SnBrF (space group P21/c, No. 14)
functional: r²SCAN
optical permittivity ε_opt: 4.00
lowest zone-centre optical mode frequency: 19 cm-1
highest zone-centre phonon wavenumber with the longitudinal-optical (LO) correction: 392 cm-1
mean polar phonon frequency: 68 cm-1

tungsten trioxide (space group I41md, No. 109)
functional: r2SCAN+U
optical permittivity ε_opt: 4.27
lowest optical phonon frequency: -29 cm-1
highest zone-centre phonon wavenumber with the longitudinal-optical (LO) correction: 1004 cm-1
largest principal refractive index: 2.10
largest principal value of Z*(W): 12.29 e
measured: WO3 (P21/c): electronic permittivity 5 (300 K)

YTiTaO6 (space group Cm)
functional: r2SCANh
optical permittivity ε_opt: 4.15
lowest zone-centre optical mode frequency: 113 cm-1
highest zone-centre phonon wavenumber with the longitudinal-optical (LO) correction: 859 cm-1

W3O6(BO3)2 (space group P-3)
functional: r²SCAN
optical permittivity ε_opt: 4.92
lowest zone-centre optical mode frequency: -114 cm-1
highest zone-centre phonon wavenumber with the longitudinal-optical (LO) correction: 1319 cm-1
largest principal value of Z*(W): 11.07 e
largest principal refractive index: 2.38